[PBEsol] Ag3PS4 [P-43m], biaxially strained by +1.5% in the (111) plane: E(ε) − E(0) = 2.407 meV/atom, average in-plane stress (σ_xx + σ_yy)/2 (tensile > 0) = 1.227 GPa
[optB88-vdW+U] ZnIn2Se4 [P-42m], biaxially strained by -1% in the (001) plane: E(ε) − E(0) = 0.922 meV/atom, average in-plane stress (σ_xx + σ_yy)/2 (tensile > 0) = -0.506 GPa
[r²SCAN+rVV10] W2SeS2Te [Cm], +1% uniaxial strain along [001]: E(ε) − E(0) = 1.220 meV/atom, longitudinal stress in uniaxial tension (+) or compression (−) = 1.885 GPa
[LDA] Mo2SSe2Te [Pm], biaxially strained by +2% in the (001) plane: E(ε) − E(0) = 10.23 meV/atom, average in-plane stress (σ_xx + σ_yy)/2 (tensile > 0) = 4.122 GPa